| Crystal | Symmetry | Case | Method | Remark | E_form [eV] |
|---|---|---|---|---|---|
| Mo5W7 | Cmmm | neutral W on the Mo site (W(Mo)) (site 3 of 3), 24-atom cell, W-rich | DFT (PBEsol) | - | -0.01 |
| glaserite-type Rb1.5Na0.5RuO4 | - | neutral O vacancy (V(O)) (2-fold site), 42-atom cell, from the pure elements | DFT (r2SCAN) | - | 2.21 |
| ordered Ga0.5Al0.5P0.75Sb0.25 | Amm2 | neutral P vacancy (V(P)) (site 2 of 2), 32-atom cell, from the pure elements | PET-OMat-S (machine-learned potential) | - | 3.47 |
| Cd7Se6Te | R3m | neutral Cd vacancy (V(Cd)) (site 5 of 7), 42-atom cell, from the pure elements | DFT (PBEsol) | - | 3.27 |
| AuPd | C2/m | neutral Au on the Pd site (Au(Pd)), 36-atom cell, Au-rich | vdW-DF3-opt1 | doubtful: it includes the strain energy of another functional's geometry | -0.23 |
| ordered In0.75Ga0.125Al0.125N | Pm | neutral N vacancy (V(N)) (site 7 of 8), 32-atom cell, from the pure elements | DFT (r2SCAN) | - | 3.20 |
| Ta2W2MoN5 | P-6m2 | neutral N vacancy (next to 3 Mo and 3 W), 40-atom cell, from the pure elements | hybrid DFT (HSE06) | doubtful: it includes the strain energy of another functional's geometry | -0.37 |
| Cr4GeSe8 | F-43m | neutral Cr vacancy (V(Cr)), 26-atom cell, from the pure elements | DFT-LDA | doubtful: it includes the strain energy of another functional's geometry | 1.94 |
| HfZr2Ti2N5 | Immm | neutral Zr vacancy, 50-atom cell, from the pure elements | AM05 | doubtful: it includes the strain energy of another functional's geometry | 3.57 |
| La2Te5 | Cmcm | neutral La self-interstitial (La(i)), 28-atom cell, La-rich | optB88-vdW | doubtful: it includes the strain energy of another functional's geometry | 2.89 |
| AlZr4Ge7 | C2 | neutral Ge vacancy (V(Ge)) (site 3 of 5), 48-atom cell, from the pure elements | SevenNet-0 (machine-learned potential) | - | 0.93 |
| CuAg5Mg2 | Pbam | neutral Ag on the Mg site (Ag(Mg)), 32-atom cell, from the pure elements | DFT (r2SCAN) | - | 0.49 |